DFT results

Within scalar-relativistic r2SCAN, a neutral B atom interacting with a neutral Y atom in vacuum (lowest state identified, negative values mean the yttrium end is negative) is found to have a μ(R = 0.9 Å) of 4.24 D, a μ(R = 1 Å) of 5.03 D, a μ(R = 1.1 Å) of 5.69 D, a μ(R = 1.2 Å) of 6.14 D, a μ(R = 1.3 Å) of 6.31 D and a μ(R = 1.4 Å) of 6.34 D.
Within scalar-relativistic r2SCAN, a neutral Cl atom interacting with a neutral Mn atom in vacuum (lowest state identified, negative values mean the manganese end is negative) is found to have a μ(R = 1.8 Å) of 0.00 D and a μ(R = 2 Å) of 1.23 D.
an isolated pair of neutral Zn and Xe atoms (lowest electronic state found, positive if the Xe end is positive) was studied in scalar-relativistic r2SCAN, where its μ(R = 0.3 Å) equals -1.71 D, its μ(R = 0.35 Å) equals -1.23 D, its μ(R = 0.4 Å) equals -0.41 D, its μ(R = 0.45 Å) equals -0.54 D, its μ(R = 0.5 Å) equals -0.62 D and its μ(R = 0.6 Å) equals -3.37 D.
Within PBE0-D3(BJ), gaseous Y(nPr)3 is found to have a total dipole moment of 0.44 D, an energy of the highest occupied molecular orbital of -5.53 eV, a theoretical frontier orbital energy gap of 4.98 eV, a ZPE correction to the electronic energy of 718.4 kJ/mol, a standard-state entropy at 298 K of 525 J/(mol K) and a harmonic IR peak position of the most intense band of 2601 1/cm.
Within PBE0-D3(BJ), gaseous GeH3 is found to have a total dipole moment of 0.02 D, an energy of the highest occupied molecular orbital of -6.28 eV, a theoretical frontier orbital energy gap of 3.50 eV, a ZPE correction to the electronic energy of 52.6 kJ/mol, a standard-state entropy at 298 K of 230 J/(mol K) and a harmonic IR peak position of the most intense band of 2142 1/cm.
Within PBE0-D3(BJ), gaseous SeH(OH) is found to have a total dipole moment of 1.47 D, an energy of the highest occupied molecular orbital of -6.90 eV, a theoretical frontier orbital energy gap of 5.49 eV, a ZPE correction to the electronic energy of 55.8 kJ/mol, a standard-state entropy at 298 K of 263 J/(mol K) and a harmonic IR peak position of the most intense band of 3870 1/cm.
Within PBE0-D3(BJ), gaseous Si(NMe2)3(OEt) is found to have a total dipole moment of 0.94 D, an energy of the highest occupied molecular orbital of -5.91 eV, a theoretical frontier orbital energy gap of 5.67 eV, a ZPE correction to the electronic energy of 842.1 kJ/mol, a standard-state entropy at 298 K of 572 J/(mol K) and a harmonic IR peak position of the most intense band of 1028 1/cm.
Within ωB97X-D3(BJ), gaseous IrH(acac)(cod)(OH) (acac: acetylacetonate, cod: 1,5-cyclooctadiene) is found to have a magnitude of the dipole moment of 3.20 D.
Within ωB97M-V without VV10//ωB97X-D3(BJ), gaseous TaCl3(NMe2) (name: trichloro(dimethylamido)tantalum) is found to have a permanent electric dipole moment of 3.77 D.
Within ωB97M-V without VV10//ωB97X-D3(BJ), gaseous TiCl3(NCO) (name: trichloro(isocyanato)titanium) is found to have a permanent electric dipole moment of 0.13 D.
Within ωB97X-D3(BJ), gaseous Ir(EtCp)(chd) (chd: 1,3-cyclohexadiene) is found to have a magnitude of the dipole moment of 1.07 D.
gaseous LaH(vinyl)2 (name: hydridodivinyllanthanum) was studied in ωB97M-V without VV10//ωB97X-D3(BJ), where its permanent electric dipole moment equals 3.27 D.
Within PBE0-D3(BJ), gaseous Ti(MeCp)Me3 is found to have a total dipole moment of 1.42 D, an energy of the highest occupied molecular orbital of -7.01 eV, a theoretical frontier orbital energy gap of 5.80 eV, a ZPE correction to the electronic energy of 566.0 kJ/mol, a standard-state entropy at 298 K of 489 J/(mol K) and a harmonic IR peak position of the most intense band of 832 1/cm.
gaseous Hf(OSiH3)(CH3O)(MeCp)(CH3) was studied in ωB97X-D3(BJ), where its magnitude of the dipole moment equals 2.30 D.
gaseous NC4H8 (name: the neutral radical of the pyrrolidino ligand) was studied in ωB97M-V without VV10//ωB97X-D3(BJ), where its permanent electric dipole moment equals 1.98 D.
gaseous Zr(NMe2)3(OtBu) was studied in PBE0-D3(BJ), where its total dipole moment equals 0.48 D, its energy of the highest occupied molecular orbital equals -5.86 eV, its theoretical frontier orbital energy gap equals 5.53 eV, its ZPE correction to the electronic energy equals 967.5 kJ/mol, its standard-state entropy at 298 K equals 673 J/(mol K) and its harmonic IR peak position of the most intense band equals 2962 1/cm.